Within PW91, chlorine at the sulfur position (Cl_S) (site 2 of 3) in TaPtS3Se [P3m1, No. 156] (1 out of 12) (remark: doubtful: it includes the strain energy of another functional's geometry) is found to have an energy of substitution of 0.6 eV.

Within r2SCAN meta-GGA, selenium at the phosphorus position (Se_P) (next to 2 P) in HgP4 [P2_1/c, No. 14] (1 out of 24) is found to have an energy of substitution of 0.8 eV.

Antimony at the selenium position (Sb_Se) in manganese monoselenide [R-3m, No. 166] (1 out of 14) was studied in MACE-MPA-0 (machine-learned potential), where its energy of substitution equals 1.3 eV.

Within DFT (PBE), tin at the tantalum position (Sn_Ta) in TaGeSi [P3_212, No. 153] (1 out of 9) is found to have an energy of substitution of 4.3 eV.

Within LAK, copper at the magnesium position (Cu_Mg) in MgZn3O4 [P3m1, No. 156] (1 out of 4) (remark: doubtful: it includes the strain energy of another functional's geometry) is found to have an energy of substitution of 4.7 eV.

Within DFT (PBE), arsenic at the oxygen position (As_O) (site 1 of 2) in Li2TaNbO6 [R3, No. 146] (1 out of 24) is found to have an energy of substitution of 6.3 eV.

Ag substituting for Pb in Li3Pb [Fm-3m] (1 in 8) was studied in PET-OMAD-S (machine-learned potential), where its energy of substitution equals 0.7 eV.

Zinc at the gallium position (Zn_Ga) (site 2 of 4) in Ga2AlN2P [Cm, No. 8] (1 out of 8) was studied in DFT-LDA (remark: doubtful: it includes the strain energy of another functional's geometry), where its energy of substitution equals 0.4 eV.

Within DFT (PBEsol), hafnium at the titanium position (Hf_Ti) in titanium orthosilicate [C2, No. 5] (1 out of 6) (remark: doubtful) is found to have an energy of substitution of -0.7 eV.

Tin at the indium position (Sn_In) in InBP2 [P-4m2, No. 115] (1 out of 8) was studied in PBE+D3, where its energy of substitution equals 1.1 eV.

Within SCAN, arsenic at the silicon position (As_Si) (site 4 of 6) in Ge2Si3 [Cm, No. 8] (1 out of 18) (remark: doubtful: it includes the strain energy of another functional's geometry) is found to have an energy of substitution of 0.6 eV.

Within r2SCAN meta-GGA, nickel at the aluminum position (Ni_Al) in ThAl2 [Fd-3m, No. 227] (1 out of 16) is found to have an energy of substitution of 0.1 eV.

Silicon at the aluminum position (Si_Al) (next to 8 Al and 4 Cu) in Cu2Al5 [P-1, No. 2] (1 out of 25) was studied in PET-OMat-S (machine-learned potential), where its energy of substitution equals 0.5 eV.

Niobium at the titanium position (Nb_Ti) in Hf3TiN2 [Cc, No. 9] (1 out of 6) was studied in DFT (PBE), where its energy of substitution equals 0.4 eV.

Selenium at the sulfur position (Se_S) (site 1 of 4) in WMo3S8 [Pmm2, No. 25] (1 out of 16) was studied in DFT-LDA (remark: doubtful: it includes the strain energy of another functional's geometry), where its energy of substitution equals 0.9 eV.

Cobalt at the nickel position (Co_Ni) in AgNiAl [I4mm, No. 107] (1 out of 9) was studied in DFT (PBE), where its energy of substitution equals 0.6 eV.